[r2SCAN meta-GGA] Fe₃Sc₂Si (P6₃/mmc): mean on site force constant (Sc) = 123 N/m, mean on site force constant (Fe) = 159 N/m, mean on site force constant (Si) = 138 N/m
[r2SCAN meta-GGA] AgSiF5 (C2/c): mean on site force constant (Ag) = 51 N/m, mean on site force constant (Si) = 613 N/m, mean on site force constant (F) = 193 N/m
[r2SCAN meta-GGA] F₆Rb₂Rh (P-3m1): mean on site force constant (Rb) = 36 N/m, mean on site force constant (Rh) = 757 N/m, mean on site force constant (F) = 115 N/m
[r2SCAN+rVV10] C₂₂H₁₂MnO₈ (P-1): mean on site force constant (Mn) = 131 N/m, mean on site force constant (H) = 226 N/m, mean on site force constant (C) = 792 N/m, mean on site force constant (O) = 448 N/m